Simulation summary

According to DFT-PBEsol, the (010) surface of monoclinic KO3Cl (film 14.0 angstroms in thickness) has a surface energy σ of 0.18 J/m².
At the PET-MAD-S 1.6 (machine-learned potential) level, the (11-20) surface of Al3In2P3As2 in R3m, no. 160 (film 4.0 angstroms in thickness) shows a surface energy σ of 0.64 J/m².
At the DFT-PBEsol level, the (110) surface of TiCs2Cl4Br2 in Imm2, no. 44 (film 12.0 angstroms in thickness) shows a surface energy σ of 0.07 J/m².
At the r²SCAN+D3(BJ) level, the (0001) surface of hexagonal close-packed Na (film 12.4 angstroms in thickness) shows a surface energy σ of 0.28 J/m². In the lab, Na (bcc, Im-3m) shows a mean surface energy of 0.273 J/m² (polycrystal, ultrasonic measurement).